Calculated properties

Task: estimate the r2SCAN ΔSCF result for an O atom (of a hydroxyl; neighbours Ga at 1.96 Å (which has 5 O), In at 2.13 Å (6 O); H at 0.989 Å; 0.99 Å from the defect) at interstitial H (charge +1; as a hydroxyl; nearest metals Ga at 2.5 Å, Ga at 2.6 Å, In at 2.7 Å, Ga at 3.2 Å and Ga at 3.4 Å) in non-crystalline In-Ga oxide of metal composition In:Ga = 1:5 (remark: a learned potential made the glass; includes a lasting rearrangement of the glass; without the cell's charged background, about 0.2 eV higher per unit of positive charge).
Answer: O 1s core-level shift (CLS) from the mean O binding energy in the pristine film 0.51 eV

Task: estimate the LAK ΔSCF on r2SCAN geometries result for an O atom (neighbours In at 2.05 Å (which has 5 O), In at 2.08 Å (6 O), In at 2.13 Å (6 O)) in amorphous mixed oxide of indium, gallium and zinc in the atomic proportions 2:3:1 (melt-quench model no. 5, without defects) (remark: not checked against measurements; a learned potential made the glass).
Answer: O 1s core-level shift (CLS) from the mean O binding energy in the pristine film -0.84 eV

Q: What does PBEsol ΔSCF on r2SCAN geometries give for S on O's site next to Zr on Si's site in α-quartz SiO2 [P3221] (charge +2, atom: O with 1 Si at 1.71 Å, 1 S at 1.78 Å and 1 Zr at 2.15 Å, 1.6 Å from the defect) (remark: such values missed their lab check)?
A: The O 1s binding energy shift with respect to the pristine bulk is 2.92 eV.

Q: What does PBEsol ΔSCF on r2SCAN+rVV10 geometries give for an O atom (in C5HF6O2; bonded to C, and to In of the surface; accepting an H bond from O; one of 2 alike) of reacted hexafluoroacetylacetone (enol) (split into C5HF6O2 (on In) and H (on O)) on surface-hydroxylated bixbyite-structured In2O3(111) bearing 3.4 bridge-bonded OH per nm² (adsorbed at a surface density of 0.56 × 10¹⁴ per cm²) (remark: not checked against measurements; other products may be lower)?
A: The O 1s XPS binding-energy shift relative to O bonded to C in gaseous 1,1,1,5,5,5-hexafluoro-2,4-pentanedione is -2.58 eV.

Q: What does r2SCAN ΔSCF on HSE06 geometries give for an O atom (bonded to 1 C at 1.24 Å and 1 Zn at 1.97 Å with an angle of 144°; bonded to the added C; 4.6 Å into the amorphous InGaZnO4 from the interface) at C on O's site with added F (charge +5; 4.4 Å into the amorphous InGaZnO4 from the interface) in a stack of a-SiO2 on a-InGaZnO4 (model 2) (remark: atoms' shifts narrowly missed their lab check; one small model of the interface; includes a wider rearrangement of the stack; an unsure alignment; atoms move off their sites)?
A: The O 1s core-level shift relative to the same atom in the defect-free structure is 2.22 eV.

Task: estimate the HSE06 ΔSCF on r2SCAN+rVV10 geometries result for an O atom (in C5H7O2; bonded to C, and to Al of the surface; one of 2 alike) of reacted acetylacetone (enol) (split into C5H7O2 (on Al) and H (on O)) on bare a-Al2O3 (adsorbed at a surface density of 0.90 × 10¹⁴ per cm²) (remark: not checked against measurements; one small patch, and a learned potential made the glass; other products may be lower).
Answer: core-level shift (CLS) of O 1s with respect to O bound to C in the free acetylacetone molecule 1.05 eV

Q: What does RPBE ΔSCF on r2SCAN+rVV10 geometries give for an O atom (bonded to H and C, and to Ta of the surface) of intact adsorbed CF3COOH on distorted cubic TaN(100) without adsorbates (adsorbed at a surface density of 0.65 × 10¹⁴ per cm²) (remark: not checked against measurements; the thin slab distorts; the surface is metastable, as it has a lower form; the slab is probably too thin, so it may be 0.4 eV off)?
A: The O 1s BE shift (adsorbate-free surface WF added, ref. O bound to H and C in CF3COOH gas) is -4.77 eV.

Task: estimate the HSE06 ΔSCF on r2SCAN geometries result for an O atom (neighbours Zn at 1.94 Å (which has 3 O), Zn at 1.98 Å (4 O), Zn at 1.98 Å (4 O), In at 2.16 Å (5 O); 3.17 Å from the defect) at an O vacancy (charge +2; the missing O was bonded to 1 In and 2 Zn; nearest metals In at 2.2 Å, Zn at 2.7 Å, Zn at 2.8 Å, Zn at 2.8 Å and Zn at 3.0 Å) in amorphous mixed oxide of indium, gallium and zinc in the atomic proportions 5:1:6 (remark: not checked against measurements; a learned potential made the glass; includes a lasting rearrangement of the glass; without the cell's charged background, about 0.2 eV higher per unit of positive charge).
Answer: O 1s core-level shift (CLS) from the mean O binding energy in the pristine film 0.53 eV